DFT results

At the PBEsol level, the (010) surface of Ag3Zn3Ga2 (C2/m) (5.1 Å film) shows a density of states within about 0.2 eV of the Fermi level of 0.337 states/eV per atom.
According to PET-MAD-S 1.6 (machine-learned potential), Ba₃CaTe₃Se (Amm2) has a transverse speed of sound in a polycrystal of 2.038 km/s and an elastic Debye temperature of 198.7 K.
According to LDA, Ge substituting for Si in UNi2Si2 (Fmmm) (1 in 12) (remark: doubtful: it includes the strain energy of another functional's geometry) has a substitution energy of 0.53 eV.
According to r2SCAN, the (110) facet of ScAg₄ (I4/m) (4.6 Å film) (remark: doubtful) has a density of states within about 0.2 eV of the Fermi level of 0.521 states/eV per atom.
According to HSE06, Bi substituting for Po in Cd2SPo (I-42d) (1 in 8) has a calculated widest gap near the Fermi level of 0.304 eV, a calculated gap between filled and empty levels of 0.304 eV, a net spin moment of the cell of 1 μB and a largest spin moment on one atom of 0.278 μB.
According to PBEsol, TiTaPt₂Al₄ (Pmm2) has a density of states within about 0.4 eV of the Fermi level of 0.649 states/eV per atom.
At the HSE12s level, the (101̄0) facet of La₆In₂Al (P6̄2m) (21.9 Å film) shows a density of states within about 0.2 eV of the Fermi level of 1.245 states/eV per atom.
At the r2SCAN level, a neutral H interstitial (Hᵢ) in CaRh₃Ga₂ (P6/mmm) (36-atom cell) shows a largest shift of a host atom of 0.100 Å.